crystal & space group & system & method & remark & Seebeck coefficient (1e+18 cm⁻³ doping, 600 K) [μV K⁻¹] & Seebeck coefficient (1e+19 cm⁻³ doping, 600 K) [μV K⁻¹] & Seebeck coefficient (1e+20 cm⁻³ doping, 600 K) [μV K⁻¹] & Seebeck coefficient (1e+21 cm⁻³ doping, 600 K) [μV K⁻¹] \\
\hline
KYTe$_2$ & R-3m & n-type conduction & HSE06 + SOC & - & -621 & -424 & -232 & -83 \\
LuBiO2 & R-3m & electrons & r²SCAN + SOC & The undoped crystal's own electrons and holes change the coefficient by 10 μV/K or more up to 10²¹ per cm³ at 300 K, up to 10²¹ at 600 K and up to 10²¹ at 900 K, and the second set's often at heavier doping and lower temperature too. Those values, of which some even have their sign reversed, hang on the overlap, and on giving electrons and holes the same relaxation time. r2SCAN can close a real gap. HSE06 gives these bands no gap & -2 & -2 & -2 & -1 \\